Calculated properties

Compound  Functional  Remark  Nearest-neighbor H–Se distance in charge state -1 [Å]  H Bader charge, charge state -1 [e]
Zr on Mo's site beside an adatom of H in free-standing monolayer 2H-MoSe2  HSE06  the same atoms are lower as another defect; such sites, shapes and spins missed their lab check  1.59  -0.08